DFT results

Crystal & Symmetry & System & Method & Remark & Result \\
\hline
InGaPSb & R3m & neutral Sb vacancy (next to 1 Ga and 3 In), 32-atom cell & PBEsol & - & mean outward shift of the defect site's first shell of neighbours -0.263 Å; largest shift of a host atom 0.496 Å \\
TiNiSi2 & No. 123 & neutral missing Ti atom, supercell size: 32 atoms & PBEsol & - & mean outward shift of the defect site's first shell of neighbours -0.116 Å; largest shift of a host atom 0.124 Å \\
SnGe3SeTe3 & P1 & neutral Ge vacancy (site 3 of 3), under -1% of biaxial strain in the (001) plane (on the ordered crystal's own axes), 32-atom cell & PBE & - & mean outward shift of the defect site's first shell of neighbours 0.026 Å; largest shift of a host atom 0.249 Å \\
ordered PbS0.6Se0.4 & No. 12 & neutral missing Pb atom (site 2 of 3), supercell size: 30 atoms & r2SCAN & - & mean outward shift of the defect site's first shell of neighbours 0.106 Å; largest shift of a host atom 0.174 Å \\
α-lithium metaaluminate & No. 166 & neutral missing Li atom, supercell size: 28 atoms & PBEsol & - & mean outward shift of the defect site's first shell of neighbours 0.051 Å; largest shift of a host atom 0.058 Å \\
HfZr3O8 & Pmm2 & neutral O vacancy (site 4 of 6), 24-atom cell & PBEsol & - & mean outward shift of the defect site's first shell of neighbours -0.067 Å; largest shift of a host atom 0.138 Å \\
K3Na3B2S6 & P-1 & neutral S vacancy (site 2 of 3), 28-atom cell & PBEsol & - & mean outward shift of the defect site's first shell of neighbours -0.006 Å; largest shift of a host atom 0.346 Å \\
HfZrTi2N4 & Pmm2 & neutral Zr vacancy, 32-atom cell & PBEsol & - & mean outward shift of the defect site's first shell of neighbours 0.058 Å; largest shift of a host atom 0.073 Å \\
RuAl2 & No. 139 & neutral missing Ru atom, supercell size: 27 atoms & r2SCAN & - & mean outward shift of the defect site's first shell of neighbours -0.025 Å; largest shift of a host atom 0.073 Å \\
ilmenite-type LN & No. 148 & neutral missing Nb atom, supercell size: 40 atoms & PBEsol & - & mean outward shift of the defect site's first shell of neighbours 0.335 Å; largest shift of a host atom 0.546 Å \\
B20 CoSi & P213 & neutral Co-on-Si antisite, 32-atom cell & PBE & doubtful: the result may have an error that comes from the set-up or the analysis & mean outward shift of the defect site's first shell of neighbours 0.002 Å \\
TiGa3N4 & No. 221 & neutral missing Ti atom, supercell size: 32 atoms & PBE & - & mean outward shift of the defect site's first shell of neighbours 0.159 Å; largest shift of a host atom 0.402 Å \\
ordered W0.5Mo0.5Al5 & No. 149 & neutral missing Al atom (site 2 of 5), supercell size: 36 atoms & PBE & - & mean outward shift of the defect site's first shell of neighbours -0.040 Å; largest shift of a host atom 0.137 Å \\
CaHfO2F2 & No. 160 & neutral missing Ca atom, supercell size: 24 atoms & PBEsol & - & mean outward shift of the defect site's first shell of neighbours 0.115 Å; largest shift of a host atom 0.151 Å \\
Cd4S3Se & P3m1 & neutral S vacancy (site 1 of 3), 32-atom cell & PBE & - & mean outward shift of the defect site's first shell of neighbours -0.201 Å; largest shift of a host atom 0.765 Å \\
InBAl2Sb4 & No. 25 & neutral missing Sb atom (next to 2 Al and 2 B), supercell size: 32 atoms & PBEsol & - & mean outward shift of the defect site's first shell of neighbours 0.095 Å; largest shift of a host atom 0.665 Å \\
Hg2Zn3S2Se3 & No. 8 & neutral missing Hg atom (next to 3 S and 1 Se), supercell size: 30 atoms & PBEsol & - & mean outward shift of the defect site's first shell of neighbours -0.227 Å; largest shift of a host atom 0.242 Å \\
Sc2Ni2Sn & P4/mbm & neutral Sn vacancy, 30-atom cell & PBEsol & - & mean outward shift of the defect site's first shell of neighbours 0.008 Å; largest shift of a host atom 0.134 Å \\
Nb4C2PS & No. 187 & neutral S on the P site, +2.4% biaxial strain in the (0001) plane, 32-atom supercell & PBE & - & mean outward shift of the defect site's first shell of neighbours 0.032 Å; largest shift of a host atom 0.034 Å \\
2H-carborundum & - & neutral Si on the C site, supercell size: 36 atoms & PBEsol & - & mean outward shift of the defect site's first shell of neighbours 0.255 Å; largest shift of a host atom 0.274 Å \\
Zr3Ti4N7 & C2/m & neutral Zr-on-Ti antisite (site 1 of 2), 42-atom cell & PBEsol & - & mean outward shift of the defect site's first shell of neighbours 0.058 Å; largest shift of a host atom 0.066 Å \\
Zr2PtNiSn2 & No. 160 & neutral missing Sn atom (10-fold site), supercell size: 24 atoms & PBEsol & - & mean outward shift of the defect site's first shell of neighbours 0.008 Å; largest shift of a host atom 0.092 Å \\
Mo2CuNiAl8 & No. 123 & neutral Cu on the Mo site (next to 8 Al and 2 Cu), supercell size: 24 atoms & PBEsol & - & mean outward shift of the defect site's first shell of neighbours -0.012 Å; largest shift of a host atom 0.080 Å \\
L21 MnCo2Ge & - & neutral Ge on the Co site, supercell size: 32 atoms & PBE & - & mean outward shift of the defect site's first shell of neighbours 0.080 Å; largest shift of a host atom 0.142 Å \\